formula & system & theory & remark & QCC C_Q for In-115 [MHz] & asymmetry ηQ of the quadrupole coupling tensor \\
\hline
amorphous ternary oxide containing indium and zinc in a mole ratio of 5 to 1 & In atom (bonded to 6 O at 2.13 to 2.30 Å), defect-free, quenched sample 7 & r2SCAN meta-GGA & such values missed their lab check, which had only other elements; a learned potential made the glass & 154 & 0.58 \\